Computed values

Formula & Case & Theory & Remark & Result \\
\hline
antimony-doped R3m InGaZnO4 with a dopant concentration of 3.1×10²¹ cm⁻³ (25% of the zinc sites) & layer-segregated Ga–Zn crystal, periodic neutral dopants, host r2SCAN lattice, Wyckoff site symmetry 1, SOC off & LAK on r²SCAN geometries & the same calculation in HSE06 missed its lab check; the host is distorted throughout the cell; another form is close in energy, and other methods may prefer it & optical effective mass for E ∥ c (pure host, rigid bands, equal electron count) 0.960 m_e; optical effective mass perpendicular to the c axis (undoped host, rigid bands, same electron concentration) 0.555 m_e \\
hexagonal 2H-MoSe2 (P63/mmc) with Se sites 2.08% occupied by P (6.7×10²⁰ dopants/cm³) & bulk layered compound, periodic impurities in the neutral charge state, lattice vectors from r2SCAN+rVV10 before doping, SOC off & HSE06 on r²SCAN+rVV10 geometries & this method missed its lab check & rigid-band c-axis hole optical mass of the dopant-free host at the same carrier concentration 1.23 m_e; optical mass m*_opt normal to c (undoped host, rigid bands, same hole concentration) 0.806 m_e \\